Computed values

We ran r2SCAN+rVV10 on Li₃ScO₃ (Pm3̄m, No. 221) and found that its density is 2.62 g/cm³, its energy above competing phases is 92 meV/atom and its cohesive energy is 5.17 eV/atom. We ran r2SCAN+rVV10 on Mn₂CrO₄ (Fd3̄m, No. 227) and found that its density is 4.93 g/cm³, its energy above competing phases is 224 meV/atom and its cohesive energy is 5.19 eV/atom. We ran r2SCAN+rVV10 on Rb2Te2 (Cmmm) and found that its density is 4.53 g/cm³, its energy above competing phases is 37 meV/atom and its cohesive energy is 2.66 eV/atom. We ran DD-RSH-CAM with spin-orbit coupling on Ag₂MgGeS₄ (I4̄2m, No. 121) and found that its calculated band gap is 2.6 eV. We ran r²SCAN on GdTaVO₆ (P2₁, No. 4) and found that its density is 7.25 g/cm³, its energy above competing phases is 84 meV/atom and its cohesive energy is 6.90 eV/atom. We ran PBEsol on MnNb₂O₇ (C2/c, No. 15) and found that its energy of formation is -2.4 eV per atom. We ran r²SCAN on GeSi2O6 (I-42d) and found that its density is 2.75 g/cm³, its energy above competing phases is 45 meV/atom and its cohesive energy is 5.91 eV/atom. When Mn₃AlH (P4mm, No. 99) is calculated with r²SCAN, the net moment is 0.0 μB per atom. When Mn2O3(OH) (Cc) is calculated with r2SCAN+U, the spin polarisation of a current along its best direction is 0.0 %, the largest altermagnetic splitting is 0.00 eV, the mean altermagnetic splitting is 0.000 eV and the lead of the best altermagnetic order over the best other is -51.9 meV per magnetic atom. When SrLa₂Se₄ (I4̄2d, No. 122) is calculated with GW (G₀W₀@r2SCAN), the calculated band gap is 3.2 eV. When Ba₃SrTi₂Re₂O₁₂ (P4/mmm, No. 123) is calculated with r²SCAN, the volume is 13 Å³ per atom. When La₃Ti₂N₅I₂ (P4mm, No. 99) is calculated with r2SCANh, the calculated least direct gap is 0.49 eV, the density is 5.88 g/cm³ and the energy above competing phases is 370 meV/atom.